Task: estimate the mBEEF result for TiCr3C2N2 in C2/m.
Answer: mean density of states in a window of roughly ±0.4 eV centred on E_F 0.460 states/eV per atom

Task: estimate the DFT-HSE06 result for a neutral vacancy on the strontium sublattice (V_Sr) in SrMg9Y2 in R-3m, No. 166 (cell size N_atoms = 48).
Answer: mean density of states in a window of roughly ±0.4 eV centred on E_F 0.663 states/eV per atom

Q: What does r²SCAN+D3(BJ) give for GaAl2C in P63/mmc (remark: doubtful)?
A: The mean density of states in a window of roughly ±0.4 eV centred on E_F is 0.215 states/eV per atom.

Task: estimate the BEEF-vdW result for SrRh3Zn2 in P6/mmm, No. 191.
Answer: mean density of states in a window of roughly ±0.4 eV centred on E_F 1.144 states/eV per atom

Task: estimate the rev-vdW-DF2 result for Au substituting for Pd in Ba4PdCuZn2 in P-6m2 (1 in 4).
Answer: mean density of states in a window of roughly ±0.4 eV centred on E_F 0.818 states/eV per atom

Task: estimate the HSE12s result for LaRuIn in P31m.
Answer: mean density of states in a window of roughly ±0.4 eV centred on E_F 0.601 states/eV per atom

Q: What does DFT-r2SCAN give for Ba4Mo2SO7 in C2/m, No. 12?
A: The mean density of states in a window of roughly ±0.4 eV centred on E_F is 0.391 states/eV per atom and the energy of mixing ΔE_mix (reference states: Ba2MoO4 and Ba2MoS4, both in space group I4/mmm) is 131.6 meV atom⁻¹.

Q: What does DFT-HSE06 give for Si substituting for Ga in Mg2PtGaO6 in R3 (1 in 4)?
A: The mean density of states in a window of roughly ±0.4 eV centred on E_F is 0.279 states/eV per atom.

Q: What does optPBE-vdW give for Ti3Cu3O in Fd-3m, No. 227?
A: The mean density of states in a window of roughly ±0.4 eV centred on E_F is 0.929 states/eV per atom.

Task: estimate the DFT-HSE06 result for a substitutional sulfur impurity at the carbon site (S_C) in CaMo2Ge2C in P4/mmm, No. 123 (1 out of 4).
Answer: mean density of states in a window of roughly ±0.4 eV centred on E_F 0.331 states/eV per atom

Task: estimate the DFT-r2SCAN result for a substitutional silver impurity at the rhodium site (Ag_Rh) (9-fold site) in Rh2Al5 in P63/mmc, No. 194 (1 out of 8).
Answer: mean density of states in a window of roughly ±0.4 eV centred on E_F 0.237 states/eV per atom

Task: estimate the DFT-r2SCAN result for O substituting for N (site 1 of 3) in ZrTi7N8 in Cmmm (1 in 16).
Answer: mean density of states in a window of roughly ±0.4 eV centred on E_F 0.411 states/eV per atom

Task: estimate the DFT-PBEsol result for a substitutional zinc impurity at the gold site (Zn_Au) in Zr4AuSnC2 in P-6m2, No. 187 (1 out of 4).
Answer: mean density of states in a window of roughly ±0.4 eV centred on E_F 0.514 states/eV per atom

Task: estimate the HSEsol result for a neutral vacancy on the vanadium sublattice (v_V) (13-fold site) in V3Pd2 in I4/mmm, No. 139 (cell size N_atoms = 25).
Answer: mean density of states in a window of roughly ±0.4 eV centred on E_F 0.620 states/eV per atom

Q: What does r²SCAN+rVV10 give for a substitutional tantalum impurity at the niobium site (Ta_Nb) (site 2 of 3) in Nb3WS8 in Cm, No. 8 (1 out of 9)?
A: The mean density of states in a window of roughly ±0.4 eV centred on E_F is 0.538 states/eV per atom.

Q: What does DFT (LDA) give for Ni5Ge2 in Cccm, No. 66?
A: The mean density of states in a window of roughly ±0.4 eV centred on E_F is 0.704 states/eV per atom.